First-principles data

Q: What does HSE06 give for interstitial O near the interface of amorphous Al2O3 on amorphous InGaZnO4 (6.0 Å into the amorphous InGaZnO4 from interface 2, bonded to 2 O at charge +2, bonded to 1 Ga + 3 In + 1 Zn at charge -2) (remark: one site in one model; the defect moves or rebonds away from this site; not converged with the cell's size; this method missed its lab check)?
A: The effective correlation energy U_eff at charge state 0 is 1.24 eV.

Task: estimate the r²SCAN ΔSCF on r²SCAN+rVV10 geometries result for a Ti atom (in C4H13N2OTi; bonded to O and 2 N, and to 2 O of the surface) of the adsorbed product of the step O-Ti(NMe2)3* + H2O → O-Ti(NMe2)2(OH)* + HNMe2 (earlier: Ti(NMe2)4 binds at O-H and loses NMe2 as HNMe2) on InGaZnO4 (amorphous, 6.9 surface OH per nm²) (adsorbate coverage of 0.86 per nm²) (remark: not checked against measurements; one small patch, and a learned potential made the glass; the surface is metastable, as it has a lower form; the product may have lower forms; less sure for a transition metal in a compound).
Answer: core-level Ti 2p3/2 binding-energy shift (relative to Ti bonded to 4 N in gaseous Ti(NMe2)4) 0.91 eV, initial-state part of the Ti 2p3/2 shift (relative to Ti bonded to 4 N in gaseous Ti(NMe2)4) 1.56 eV and final-state (screening) part of the Ti 2p3/2 shift (relative to Ti bonded to 4 N in gaseous Ti(NMe2)4) -0.65 eV

Q: What does ωB97M-V/C-PCM//B3LYP-D4 give for Sc-O bond breaking by F⁻(aq) in Sc2O3 modeled as a Sc(OH)F(H2O)-OSc(OH)2(H2O) cluster (3 extra explicit H2O, [etchant] = 1 M, incoming ligand coordinates to the metal first) (remark: this method missed its lab check; the metal has fewer neighbors than in many solids, so may react far more easily than its film; the metal may hold too few waters; ωB97M-V's barriers on metals are below measured ones; forms with a further bridge, which can be much lower, were left out)?
A: The activation free energy at 25 °C (largest rise from the reactants or any earlier minimum) is 44.9 kJ mol⁻¹ and the common logarithm of the transition-state theory (TST) rate per bond per second in 1 molar etchant at 25 °C is 4.9.

Task: estimate the HSE06 on r²SCAN geometries result for the V_Ga defect at the 30° Shockley partial with Ga core in gallium antimonide [F-43m] (Burgers vector 1/6⟨112⟩, line along ⟨110⟩, glide plane (111), core structure: glide set, with its core atoms paired along the line, one defect per 17.3 Å of line) (remark: the same calculation in r2SCAN missed its lab check in Si; includes the potential of a charged line, which depends on the cell; an electronic state is unsure).
Answer: binding energy to the dislocation (positive = attractive) at a Fermi level 0.1 eV above the VBM 1.45 eV and binding energy to the dislocation (positive = attractive) at a Fermi level 0.69 eV above the VBM 0.50 eV

Task: estimate the r²SCAN with a full core hole result for an O atom (neighbours Zn at 1.91 Å (which has 4 O), Zn at 1.96 Å (4 O), Zn at 2.00 Å (4 O), In at 2.18 Å (5 O)) in indium zinc oxide (amorphous, 1 In per 2 Zn) (melt-quench model no. 1, without defects, 1 eV smearing, energy calibration from the experimental ZnO peak position) (remark: not checked against measurements; a learned potential made the glass).
Answer: X-ray absorption cross-section σ at O K-edge peak 1 of 2 0.93 Mb and O K-edge XAS peak cross-section (peak 2 of 2) 0.99 Mb

Q: What does r²SCAN+rVV10 give for the removal of one surface atom as Au(g) on O/Au(111) with 3.4 O atoms nm⁻² adsorbed on the originally clean surface (0.87 nm² surface cell) (remark: not checked against measurements; a rebuilt layer, which a real surface needn't reach; an upper bound)?
A: The ΔE_rem (minimum over sites found, any ligands supplied by the surface) is 3.96 eV.

Q: What does LAK on r²SCAN geometries give for a Zn atom (bonded to 4 O at 1.95 to 2.05 Å) in indium zinc oxide (amorphous, 5 In per 1 Zn) (quenched sample no. 7, free of defects) (remark: such values missed their lab check; a learned potential made the glass)?
A: The nuclear quadrupole coupling constant C_Q of ⁶⁷Zn is 21.3 MHz.

Task: estimate the PBEsol on HSE06 geometries result for the Mg–Cu complex (Mg_Al–Cu_i) in corundum (aluminium oxide) (charge +1, spin 1/2, about C1 symmetry, nucleus: Cu with 6 O at 1.94 to 2.09 Å, 1 Mg at 2.20 Å and 1 Al at 2.26 Å, part of the defect and with the most spin) (remark: transition-metal guests' couplings missed their lab check; the orbital term is left out, and may be large).
Answer: ⁶³Cu anisotropic hyperfine constant b (A∥ = a + 2b) -223 MHz

Task: estimate the B3LYP-D4/C-PCM result for the first intermediate in the aqueous cleavage of the Si-O bond of SiF3-OAl(OH)3⁻ (a cluster model of a silicate of Al) by HF (3 further explicit waters, etchant at 1 mol/L, associative path; at this point: adduct).
Answer: Si–O(leaving group) distance 1.610 Å

Q: What does optB88-vdW on rev-vdW-DF2 geometries give for an ordered monolayer of the sulfonic acid C8H18O3S (R-SO3H → RSO3* + ½ H2, R = octyl) on bare Ta(110) surface (remark: not checked against measurements; a small difference, which magnifies errors)?
A: The differential reaction energy per molecule from 3.72 to 4.35 molecules/nm² (negative = favorable) is -3.5 eV and the differential reaction energy per molecule from 4.35 to 5.21 molecules/nm² (negative = favorable) is -3.2 eV.

Task: estimate the binary-encounter-Bethe (BEB) theory on G0W0 levels//ωB97X-D3(BJ) result for gaseous MoCl(OEt) (name: chloro(ethoxo)molybdenum) (remark: not checked against measurements).
Answer: kiz (Maxwellian, Te = 2 eV) 7.1e-16 m³/s, kiz (Maxwellian, Te = 3 eV) 4.8e-15 m³/s, kiz (Maxwellian, Te = 5 eV) 2.7e-14 m³/s and kiz (Maxwellian, Te = 10 eV) 1.3e-13 m³/s

Task: estimate the rev-vdW-DF2//r²SCAN+rVV10 result for the etch reaction ZnF2(s) + 2 THF(g) → ZnF2(THF)2(g) of bulk solid ZnF2 [P42/mnm] (remark: only r2SCAN+rVV10 has a lab check's verdict).
Answer: ΔE_rxn per atom removed (overall reaction) 0.78 eV

Q: What does r2SCAN give for an O atom (bonded to 3 Ga; 3.19 Å from the defect) at an O vacancy holding two H (charge 0; as two H on metals; the missing O was bonded to 3 Ga; nearest metals Ga at 1.7 Å, Ga at 1.9 Å, Ga at 2.1 Å, Zn at 2.9 Å and Ga at 3.0 Å) in gallium zinc oxide (amorphous, 5 Ga per 1 Zn) (remark: not checked against measurements; a learned potential made the glass; with the core hole its sign may differ)?
A: The initial-state chemical shift of the O 1s binding energy from its mean in the defect-free film is 0.44 eV and the change in the atom's initial-state O 1s binding energy on introducing the defect is -0.33 eV.

Task: estimate the r²SCAN+rVV10 result for a free-standing (001) film of 2 cation layers cut from polar orthorhombic (Pca21) HfO2 (polar axis c, with 2 H2O taken up on each face per 26 Å² cell) (remark: not checked against measurements; includes the effect of the field from its faces' net charge; it may have no barrier to the lower form; only metastable).
Answer: excess stress per surface in the direction of the 5.01 Å cell edge (positive values tensile) -1.70 N/m, excess stress per surface transverse to the 5.01 Å cell edge (positive values tensile) 0.66 N/m and magnitude of the excess shear force per unit length per face along the 5.01 Å cell edge 0.15 N/m

Q: What does harmonic transition-state theory on rev-vdW-DF2 give for the dissociation of Ti(cyclo[CCHCHCHCHCH])(C6H6)* into Ti(C6H6)* and cyclo[CCHCHCHCHCH]* on Si/Ti-terminated Ti5Si3(0001) (remark: this method missed its lab check on barriers; the program warned about an electronic state; a much lower path may exist)?
A: The log10 of the rate constant of the forward reaction in s⁻¹ at 200 °C is -3.6, the log10 of the rate constant of the forward reaction in s⁻¹ at 300 °C is -0.7, the log10 of the rate constant of the forward reaction in s⁻¹ at 400 °C is 1.4 and the log10 kb (s⁻¹ per site, unit coverages) at 300 °C is 1.7.

Task: estimate the PBEsol on r²SCAN geometries result for interstitial W in RhSi [Pnma] (remark: not checked against measurements; it pushes an atom of Rh off its site).
Answer: W defect formation energy (reference: elemental bulk W) 4.72 eV

Task: estimate the HISS result for an interstitial W atom (W_i) in zincblende gallium(III) arsenide [F-43m] (total magnetization (μB): 1 for q = +1, 0 for q = 0) (remark: such barriers missed their lab check, and real ones can be far lower).
Answer: activation barrier for capture of a hole at charge 0, Marcus model 1.29 eV

Task: estimate the transition-state theory on r²SCAN+rVV10 result for the reaction HfCl4 → HfCl3* + Cl* (dissociative adsorption) on clean (001) facet of monoclinic WO3 (1.08 nm² surface cell) (remark: this method missed its lab check on barriers; the saddle may be that of another motion).
Answer: log10(k/s⁻¹) from the adsorbed state at 100 °C 5.6, log10(k/s⁻¹) from the adsorbed state at 200 °C 7.0, log10(k/s⁻¹) from the adsorbed state at 300 °C 7.9 and log10(k/s⁻¹) from the adsorbed state at 400 °C 8.5

Task: estimate the ωB97M-V/SMD//B3LYP-D4 result for the aqueous cleavage of the Si-O bond of SiF3-OSi(OH)3 (a cluster model of SiO2) by acetic acid (3 further explicit waters, etchant at 1 mol/L, associative path) (remark: this method missed its lab check).
Answer: electronic energy of the post-reaction complex with respect to the separated reactants -38.0 kJ mol⁻¹

Q: What does transition-state theory with Eckart tunneling on ωB97M-V//ωB97X-D3(BJ) give for the gas-phase ligand exchange WH2Cp2 + BCl3 → WHCp2Cl + BHCl2 (remark: not checked against measurements)?
A: The base-10 logarithm of the limiting high-pressure rate constant k∞ in cm³ molecule⁻¹ s⁻¹ at 100 °C is -22.2, the base-10 logarithm of the limiting high-pressure rate constant k∞ in cm³ molecule⁻¹ s⁻¹ at 200 °C is -20.8, the base-10 logarithm of the limiting high-pressure rate constant k∞ in cm³ molecule⁻¹ s⁻¹ at 300 °C is -19.8 and the base-10 logarithm of the limiting high-pressure rate constant k∞ in cm³ molecule⁻¹ s⁻¹ at 400 °C is -19.1.

Task: estimate the rev-vdW-DF2//r²SCAN+rVV10 result for the reaction In(CH3)3(g) → In(CH3)2* + CH3* (dissociative adsorption) at two bonded surface atoms (bare Ge and bare Ge) on H/Ge(110) surface, H-covered everywhere but the reaction site (1.36 nm² surface cell) (remark: not checked against measurements).
Answer: ΔE_ads before reaction (negative if bound) -0.57 eV and reaction energy ΔE, separated reactants → product -2.08 eV

Task: estimate the r²SCAN+rVV10 result for the band of the bend of OH bonded to Hf and two La (the 4th highest in wavenumber of 4 such; one mode per cell) at the reacting site before the step O-HfCl3* + H2O → O-HfCl2(OH)* + HCl (earlier: HfCl4 binds at O-H and loses Cl as HCl) on hydroxyl-covered (0001) facet of hexagonal-phase La2O3 (10.0 OH/nm²) (cell area 1.2 nm²) (remark: not checked against measurements; one of several forms of this termination; less sure, as it couples to atoms that were held).
Answer: IR band intensity per simulation cell (electric field along the surface normal) 5.3 km/mol

Q: What does PBEsol ΔSCF on r²SCAN+rVV10 geometries give for a C atom (in a molecule with no bond to the surface; bonded to 3 H and C; one of 3 alike) of intact adsorbed tBuCOOH on SiO2 (amorphous, 4.1 surface OH per nm²) (adsorbate coverage of 0.69 per nm²) (remark: not checked against measurements; one small patch, and a learned potential made the glass; the surface is metastable, as it has a lower form)?
A: The core-level C 1s binding-energy shift (relative to C bonded to 3 H and C in gaseous tBuCOOH, a mean over 3 such atoms) is -0.54 eV.

Task: estimate the optB88-vdW//rev-vdW-DF2 result for the reaction cyclo[CCHCH2CHCCHCH2CH]* → cyclo[CCCH2CHCCHCH2CH]* + H* on Pt(111) (remark: not checked against measurements).
Answer: ΔE of reaction with adsorbates at infinite separation 0.33 eV

Task: estimate the rev-vdW-DF2 result for Al(C2H5)3 adsorbed on Al-terminated RuAl(100) precovered with 7.4 CO per nm² (1.07 nm² cell) (remark: the layer rearranges into a lower form than its reference).
Answer: largest Al-C bond length inside the adsorbate 2.04 Å and maximum C-C bond length within the adsorbate 1.54 Å

Q: What does r²SCAN on HSE06 geometries give for Ta on Si's site in 4H-SiC [P63mc] (4H polytype, charge -1, spin 1, on the quasi-cubic site of Si, about C3v symmetry, nucleus: C with 4 Si at 1.88 Å, 4.22 Å from the atom with the most spin, mean of 6 alike) (remark: in a test radical the isotropic part was over 25% off the all-electron value)?
A: The isotropic ¹³C hyperfine coupling constant is 8.79 MHz and the axial component b of the carbon-13 hyperfine tensor (A∥ = a + 2b) is 0.48 MHz.

Q: What does RPBE//r²SCAN+rVV10 give for the ligand transfer F* + TiCl4 → Cl* + TiFCl3, which hands Cl to a top Ga atom (originally bonded to 3 F and 2 O; already with 2 Cl in place of as many F) on fluorine-passivated β-Ga2O3(010) with 11.6 fluorine atoms per nm² (1.37 nm² surface cell) (remark: not checked against measurements; the surface is metastable, as it has a lower form)?
A: The adsorption energy of the reactant in the initial state, negative when bound is 0.15 eV.

Task: estimate the rev-vdW-DF2 result for BH2 adsorbed on Br-precovered Mo(321) with 7.2 Br atoms per nm² (surface cell area 1.11 nm²) (remark: this method missed its lab check on clean surfaces).
Answer: formation energy with BH3(g) and H2(g) as reference states -2.17 eV and weakening of adsorption relative to the clean surface (positive if weaker) 0.58 eV

Task: estimate the RPBE on r²SCAN geometries result for Ga at the Ti position (GaTi) in titanium diboride [P6/mmm] (remark: not checked against measurements; may not be converged with the cell's size).
Answer: solution energy of Ga relative to bulk Ga and bulk Ti 5.33 eV

Q: What does r2SCAN give for Si on Zr's site next to Y on Zr's site in monoclinic ZrO2 [P21/c] (charge -1, C1 symmetry, atom: the defect's Si, with 4 O as neighbours)?
A: The single-atom spring constant k_max along the stiffest direction with all other atoms clamped is 46.5 eV/Å², the on-site force constant along the intermediate principal axis (all other atoms fixed) is 41.1 eV/Å² and the minimum principal value of the onsite force-constant tensor Φii (all other atoms clamped) is 28.7 eV/Å².

Q: What does LAK on r²SCAN geometries give for a Zn atom (neighbours O at 1.84, 1.87 and 1.93 Å; nearest metal Zn at 3.01 Å; 2.29 Å from the defect) at an O vacancy (charge +2; the missing O was bonded to 4 Zn; nearest metals Zn at 2.0 Å, Zn at 2.1 Å, Zn at 2.1 Å, Zn at 2.3 Å and Ga at 3.3 Å) in non-crystalline In–Ga–Zn oxide with [In]:[Ga]:[Zn] = 5:1:6 (remark: such values missed their lab check; a learned potential made the glass)?
A: The nuclear quadrupole coupling constant C_Q of ⁶⁷Zn is 54.7 MHz and the EFG asymmetry parameter η is 0.54.

Q: What does r²SCAN-D4/SMD//B3LYP-D4 give for the Si–H bond of SiH(NH2)2–H, a polysilazane or hydrogen-rich nitride cluster model, cleaved by OH⁻ in water (1 M etchant, 3 more waters treated explicitly, associative channel) (remark: this method missed its lab check)?
A: The free energy of the pre-reaction complex with respect to the isolated reactants at 25 °C is 29.0 kJ mol⁻¹, the Gibbs free energy of the first transition state (Si-O bond formation and H transfer) relative to the separated reactants at 25 °C is 48.6 kJ mol⁻¹, the free energy of intermediate 1 (adduct) at 25 °C with respect to the separated reactants is 18.0 kJ mol⁻¹, the ΔG of TS2 vs. separated reactants (Si–H cleavage, 25 °C) is 46.7 kJ mol⁻¹, the Gibbs energy of the 2nd intermediate with respect to the infinitely separated reactants at 25 °C (bond ruptured, new group attached to the centre) is 1.7 kJ mol⁻¹ and the ΔG(separated reactants → H-transfer TS3) at 25 °C is 3.8 kJ mol⁻¹.